Calculated properties

RPBE//r2SCAN+rVV10 run on Si(100)-(2×1), with one Br on each dimer atom, etch step (*Si)2(*SiBr)SiBr → the surface without it + SiBr2(g) (SiBr2 leaving, with its neighbour's Br), 1.18 nm² cell (remark: not checked against measurements) finished: ΔE to separated products, best site found = 3.73 eV
r2SCAN+rVV10 run on a-SiO2 slab with 4.1 surface OH per nm², reaction O-H* + InCp → O-In* + CpH (InCp = (cyclopentadienyl)indium), A = 1.45 nm² per cell (remark: not checked against measurements; one patch of a glass that a learned potential made; the slab has a lower form) finished: E(adsorbed products) − E(separated reactants) = -0.59 eV, E(separated products) − E(separated reactants) = 0.05 eV, energy cost of desorbing the volatile by-product = 0.64 eV
rev-vdW-DF2//r2SCAN+rVV10 run on β-Si3N4(0001) with 6.0 OH and 6.0 NH per nm², reaction N-H* + Mo(C6H6)2 → N-Mo(C6H6)(C6H6·H)*, 1.50 nm² cell (remark: not checked against measurements; a structure isn't fully relaxed; the path runs on past a lower product; the path was followed in a higher electronic state; the slab has a lower form) finished: E(adsorbed products) − E(separated reactants) = 2.00 eV
rev-vdW-DF2 run on reaction CoCp(CO)* → Co(Cp)* + CO* on Co/Si-terminated CoSi2(110) (remark: this method puts whole depositions too far uphill) finished: reaction energy with each species adsorbed separately = -0.50 eV